DFT results

Within DFT-LDA, ZnPt2Zr (P4/mmm) is found to have a density of states within about 0.2 eV of the Fermi energy of 0.724 states/eV per atom and an average electron speed at the Fermi level of 3.754 10⁵ m/s. Within PBEsol+DMFT, FeCuN (P4/nmm) (at 4 GPa) is found to have a maximum dynamically screened moment of a d shell in the paramagnetic state of 4.073 Bohr magnetons and a maximum equal-time d-shell moment of 4.174 Bohr magnetons. Within r²SCAN, AuRu2Y3 (P4/mmm) (+3% strain applied along the [100] axis) is found to have a lowest zone-center optical phonon frequency (negative if imaginary) of 59.04 cm⁻¹. Within GGA-PBEsol, RhHfSi2 (Pmn21) is found to have a B_0 of 184 GPa. Within SevenNet-l3i5 (machine-learned potential), Cu2CaGeS2Te2 (Fmm2) is found to have an E_form of -0.57 eV atom⁻¹. Al3NiLa (I-4m2) was studied in GGA-PBEsol, where its lowest zone-center optical phonon frequency (negative if imaginary) equals 49.21 cm⁻¹. InAu2CaS4 (I-42m) was studied in PET-MAD-S 1.6 (machine-learned potential) (remark: without LO-TO splitting), where its maximum zone-center phonon frequency (no LO-TO splitting) equals 314 cm⁻¹. PbZr4Ge (Imma) was studied in GGA-PBEsol, where its lowest zone-center optical phonon frequency (negative if imaginary) equals 53.11 cm⁻¹. Within r²SCAN, ScZrAl (I4mm) is found to have an elastic constant C13 of 82.33 GPa, an elastic constant C33 of 101.8 GPa, an elastic constant C44 of 95.61 GPa, a ν_H of 0.287, a polycrystalline longitudinal sound velocity of 5.809 km/s and an isotropic aggregate V_S of 3.172 km/s. Ir2CaBaGe6 (Amm2) was studied in MACE-MPA-0 (machine-learned potential), where its Voigt–Reuss–Hill shear modulus equals 33.79 GPa, its polycrystalline Young's modulus (Hill) equals 89.47 GPa, its ν_H equals 0.324, its polycrystalline longitudinal sound velocity equals 4.051 km/s, its isotropic aggregate V_S equals 2.067 km/s and its θ_D from elastic constants equals 250.1 K. Within LDA (VWN), BaSn2S3 (I4/mmm) is found to have a hole conductivity effective mass (directional harmonic mean) of 0.126 m0. Within r²SCAN, HgHfCl6 (R-3) is found to have a lowest zone-center optical phonon frequency (negative if imaginary) of 41.63 cm⁻¹, an average ε_∞ of 4.094, a static refractive index n(0) averaged over directions of 2.023 and a birefringence Δn (n_e − n_o) of 0.060. Hf2LaNaO6 (R3) was studied in SCAN+rVV10 (remark: doubtful), where its E_form equals -3.66 eV atom⁻¹. Within HSE12s, MoCa3O6 (R-3) is found to have an elastic constant C33 of 171.5 GPa, an elastic constant C44 of 51.44 GPa, a ν_H of 0.299, a polycrystalline longitudinal sound velocity of 7.174 km/s, an isotropic aggregate V_S of 3.842 km/s and a θ_D from elastic constants of 535.0 K. Within optPBE-vdW, Ir7Ag (P4/mmm) (remark: without LO-TO splitting) is found to have a maximum zone-center phonon frequency (no LO-TO splitting) of 193 cm⁻¹. Within HSE, AlInLaGe2 (P3m1) is found to have a density of states within about 0.2 eV of the Fermi energy of 0.295 states/eV per atom.